Within MS2, Mg2AgRh in Fm-3m is found to have an average volume per atom of 16.0 Å³ per atom.